## Mn1 Ni2 Si1 (P4/mmm)
DFT (LDA) results
remark: doubtful: it includes the strain energy of another functional's geometry
energy relative to the ordered Fm-3m structure: 127.6 meV/atom

## ScPb2SbO6 (P4/mmm), P4/mmm order with 33% unlike pairs
DFT (r2SCAN) results
energy relative to the ordered Fm-3m structure: 69.19 meV/atom

## Ba2YNbO6 (P4/mmm), P4/mmm order with 67% unlike pairs
PET-OMat-S (machine-learned potential) results
energy relative to the ordered Fm-3m structure: 37.56 meV/atom

## Li2CaSi (P4/mmm), P4/mmm order with 67% unlike pairs
TPSS results
remark: doubtful: it includes the strain energy of another functional's geometry
energy relative to the ordered Fm-3m structure: 253.7 meV/atom

## Bi1 Cs2 I6 Na1 (P4/mmm), 33% unlike-species pairs, P4/mmm ordering
PBE+D3 results
energy relative to the ordered Fm-3m structure: 60.69 meV/atom

## Bi1 H6 In1 (P4/mmm), 67% unlike-species pairs, P4/mmm ordering
DFT (PBE) results
remark: doubtful: it includes the strain energy of another functional's geometry
energy relative to the ordered Fm-3m structure: 4.647 meV/atom

## ordered Ba0.5Ca0.5TiO3 (P4/mmm), 67% unlike-species pairs, P4/mmm ordering
DFT (r2SCAN) results
energy relative to the ordered Fm-3m structure: -7.950 meV/atom

## Li1 O6 Re1 Sr2 (P4/mmm), 67% unlike-species pairs, P4/mmm ordering
DFT (PBEsol) results
energy relative to the ordered Fm-3m structure: 197.4 meV/atom

## Ag1 Bi1 Li2 (P4/mmm), 67% unlike-species pairs, P4/mmm ordering
PET-OMAD-S (machine-learned potential) results
energy relative to the ordered Fm-3m structure: 29.39 meV/atom

## Br6 Cs2 Pb1 Sn1 (P4/mmm), 67% unlike-species pairs, P4/mmm ordering
DFT (r2SCAN) results
energy relative to the ordered Fm-3m structure: 0.223 meV/atom

## Ba2YBiO6 (P4/mmm), P4/mmm order with 33% unlike pairs
SevenNet-0 (machine-learned potential) results
energy relative to the ordered Fm-3m structure: 77.53 meV/atom

## Mg1 O6 Sr2 Te1 (P4/mmm), 67% unlike-species pairs, P4/mmm ordering
optB88-vdW results
remark: doubtful: it includes the strain energy of another functional's geometry
energy relative to the ordered Fm-3m structure: 127.7 meV/atom

## Bi1 Li1 Pd2 (Pm-3m)
DFT (r2SCAN) results
remark: doubtful: it includes the strain energy of another functional's geometry
energy relative to the ordered Fm-3m structure: 101.7 meV/atom

## Hf1 Nb1 O6 Pb2 (P4/mmm), 33% unlike-species pairs, P4/mmm ordering
PET-OMAD-S (machine-learned potential) results
energy relative to the ordered Fm-3m structure: -10.85 meV/atom

## Ag1 Bi1 Br6 Cs2 (P4/mmm), 33% unlike-species pairs, P4/mmm ordering
RPBE+D3 results
remark: doubtful: it includes the strain energy of another functional's geometry
energy relative to the ordered Fm-3m structure: 70.14 meV/atom

## Ca2TiSiO6 (P4/mmm), P4/mmm order with 67% unlike pairs
DFT (PBEsol) results
energy relative to the ordered Fm-3m structure: 29.69 meV/atom

## Ba2 O6 Pb1 Sn1 (P4/mmm), 67% unlike-species pairs, P4/mmm ordering
MACE-MPA-0 (machine-learned potential) results
energy relative to the ordered Fm-3m structure: 2.661 meV/atom

## MnNi2Sb (P4/mmm), P4/mmm order with 33% unlike pairs
PET-OMat-S (machine-learned potential) results
energy relative to the ordered Fm-3m structure: 113.0 meV/atom

## ordered Ba0.5Sr0.5TiO3 (P4/mmm), 33% unlike-species pairs, P4/mmm ordering
DFT (PBE) results
energy relative to the ordered Fm-3m structure: -6.744 meV/atom

## Fe1 O6 Os1 Sr2 (P4/mmm), 67% unlike-species pairs, P4/mmm ordering
DFT (PBE) results
remark: doubtful: the reference from which the result counts may be unsound
energy relative to the ordered Fm-3m structure: -96.12 meV/atom

## Rb2ScAgBr6 (P4/mmm), P4/mmm order with 67% unlike pairs
DFT (LDA) results
remark: doubtful: it includes the strain energy of another functional's geometry
energy relative to the ordered Fm-3m structure: 21.23 meV/atom

## Ba2 O6 Sn1 Zr1 (P4/mmm), 33% unlike-species pairs, P4/mmm ordering
DFT (PBE) results
energy relative to the ordered Fm-3m structure: 15.89 meV/atom

## Ag1 Cl6 Cs2 Sc1 (P4/mmm), 67% unlike-species pairs, P4/mmm ordering
DFT (LDA) results
remark: doubtful: it includes the strain energy of another functional's geometry
energy relative to the ordered Fm-3m structure: 21.98 meV/atom

## Cl6 Cs2 Li1 Sb1 (P4/mmm), 33% unlike-species pairs, P4/mmm ordering
DFT (PBEsol) results
energy relative to the ordered Fm-3m structure: 60.67 meV/atom